Computed values

Within HSE, a Cu atom occupying an Y lattice site in cubic yttrium(III) oxide (Ia-3, No. 206) (charge +2, spin 1, on the Y site with 6 O at a mean 2.28 Å, about C1 symmetry, nucleus: Cu with 4 O at 1.85 to 1.90 Å, part of the defect, 3.05 Å from the atom with the most spin) (remark: not checked against measurements; a lower, rearranged state exists) is found to have a ⁶³Cu quadrupole coupling constant CQ of 96.6 MHz and an EFG asymmetry parameter η of 0.29.
Within HSE, a defect pair of a Cu atom occupying a Zn lattice site and a Na atom occupying a Zn lattice site in wurtzite zinc monoxide (P63mc, No. 186) (charge -1, spin 1/2, about Cs symmetry, nucleus: Cu with 4 O at 1.86 to 2.00 Å, part of the defect and with the most spin) (remark: not checked against measurements) is found to have a ⁶³Cu quadrupole coupling constant CQ of 120 MHz and an EFG asymmetry parameter η of 0.84.
Mg on Al's site next to interstitial Cu in α-Al2O3 (R-3c) (charge +1, spin 1/2, about C1 symmetry, nucleus: Cu with 6 O at 1.94 to 2.09 Å, 1 Mg at 2.20 Å and 1 Al at 2.26 Å, part of the defect and with the most spin) was studied in PBEsol on HSE06 geometries (remark: not checked against measurements), where its ⁶³Cu quadrupole coupling constant CQ equals 98.5 MHz.